We ran PBEsol+DMFT at 600 K with a fixed double counting on the Ti-Co-Ni compound TiCoNi2 (space group P63/mmc) (double counting: fixed, kelvin: 600) and found that its magnetic ions' share of the states at the poorer edge of the gap by DMFT, taken as 0 if there is no gap or a wide band sets it is 0.0 %.
When the La-Co compound LaCo3 (space group R-3m) (j: 0.78, double counting: fixed, kelvin: 600) is calculated with PBEsol+DMFT at 600 K with J = 0.78 eV and a fixed double counting, the magnetic ions' share of the states at the poorer edge of the gap by DMFT, taken as 0 if there is no gap or a wide band sets it is 0.0 %.